DFT results

HSE06 predicts that a neutral vacancy on the aluminum sublattice (next to 1 P and 3 Sb) in tetragonal ordered AlP$_{0.2}$Sb$_{0.8}$ (space group I$\bar{4}$) (40-atom cell) has a theoretical widest gap near the Fermi level of 1.126 eV and a theoretical gap between filled and empty levels of 0.000 eV. PBEsol gives the monoclinic Pt$_{5}$Sn (1 0 0) surface (space group C2/m) (16.7 Å film) a surface energy of 2.03 J/m2. PBEsol predicts that HfSb (space group P213) has an energy of formation of -0.62 eV/atom. r2SCAN gives the (001) surface of HfTi4C2N3 (space group C2/m) (19.3 Å film) a mean distance to the nearest neighbour of 2.077 Å, a distance between the film's outermost nuclei of 18.56 Å and a shortest distance between two atoms of 1.881 Å. r2SCAN predicts that sulfur on the arsenic site (site 3 of 4) in orthorhombic ordered Ga$_{0.75}$Al$_{0.25}$As$_{0.875}$Sb$_{0.125}$ (space group Pmm2) (1 in 14) has a lattice constant a of 8.083 Å, a lattice constant b of 8.165 Å, a lattice constant c of 5.724 Å, a mean distance from the doped site to its 4 nearest neighbours of 2.488 Å and a change in volume per atom of 0.473 %. PBEsol+SOC gives A15 V$_{3}$Pd a density of states within about 0.4 eV of the Fermi level of 1.351 states/eV per atom. HSE06 gives the tetragonal Ba$_{2}$Y$_{2}$Ge$_{2}$O (1 0 0) surface (space group I4/mmm) (4.6 Å film) an electron affinity of 1.74 eV. r2SCAN+rVV10 predicts that the tetragonal MgTi$_{2}$Mo (1 1 0) surface (space group P4/mmm) (9.1 Å film) has a theoretical band gap of 0.00 eV. LDA gives tetragonal ScZrGe (space group P4/nmm) a density of states within about 0.2 eV of the Fermi level of 0.783 states/eV per atom. PBEsol predicts that Pb3O4 (space group Pbam) has a mean electron mass of 0.58 m_e. WC gives antimony on the tin site in triclinic TlHSnF$_{6}$ (space group P1) (1 in 4) (remark: doubtful: it includes the strain energy of another functional's geometry) a substitution energy of 1.78 eV. vdW-DF3-opt1 predicts that trigonal Ca$_{2}$PbI$_{6}$ (space group P$\bar{3}$1m) has a theoretical band gap of 3.29 eV. rev-vdW-DF2 predicts that the cubic LiNbOsSn (1 1 0) surface (space group F$\bar{4}$3m) (11.1 Å film) has a work function of 4.13 eV. MACE-MPA-0 (machine-learned potential) predicts that the (101) surface of Sc5Ag4Zn (space group P4/mmm) (13.2 Å film) has a surface energy of 1.34 J/m2. r2SCAN+rVV10 predicts that Zn substituting for Mn in Ca3MnNiO6 (space group R-3c) (1 in 4) (remark: not the ground state) has a net spin moment of the cell of 19 μB and a largest spin moment on one atom of 2.572 μB. MS1 gives the monoclinic BaPdIn (0 1 0) surface (space group C2/m) (9.5 Å film) a density of states within about 0.2 eV of the Fermi level of 0.674 states/eV per atom. PBEsol predicts that zinc-blende MgSe (space group F-43m) has a longitudinal speed of sound in a polycrystal of 4.557 km/s, a transverse speed of sound in a polycrystal of 2.141 km/s and an elastic Debye temperature of 241.8 K. r2SCAN predicts that As substituting for N (site 2 of 2) in Zn3N2 (space group Ia-3) (1 in 16) has a lattice constant a of 9.851 Å, a mean distance from the doped site to its 6 nearest neighbours of 2.406 Å and a change in volume per atom of 4.229 %. HSE06 predicts that SrAs2SeS3 (space group P1) has a volume of 28.1 Å³/atom. WC predicts that monoclinic CsAlSe$_{2}$ (space group C2/c) has a mean electron mass of 0.27 m_e. PBEsol gives a thin film exposing the (10$\bar{1}$0) face of Ti$_{2}$Sn (about 8 Å thick, with Ga for the outermost Sn) a work function of 3.94 eV. r2SCAN predicts that triclinic Sc$_{2}$Cu$_{2}$Hf$_{2}$AsS$_{7}$ (space group P1) (close pair) has a shortest distance between the two As atoms of 2.563 Å. MS0 predicts that mercury on the zinc site (next to 4 Ir and 6 Zn) in monoclinic LaIr$_{4}$Zn$_{8}$ (space group C2/m) (1 in 16) has a density of states within about 0.4 eV of the Fermi level of 0.418 states/eV per atom. AM05 predicts that tungsten on the ruthenium site in pyrite-type RuO$_{2}$ (1 in 8) (remark: doubtful: it includes the strain energy of another functional's geometry) has a substitution energy of -2.23 eV.